Simulation summary

DFT-PBEsol run on Al₂Sc (Fd3̄m), (V_Sc–Nᵢ) defect complex (remark: not checked against measurements; only metastable, as the same atoms are lower as a pair) finished: formation energy relative to that of N's most stable site (extreme Al-rich limit, where a native defect costs no energy) = 1.37 eV, formation energy relative to that of N's most stable site (extreme Sc-rich limit, where a native defect costs no energy) = 3.28 eV, formation energy relative to that of N's most stable site (chemical potentials midway between their two extremes) = 2.33 eV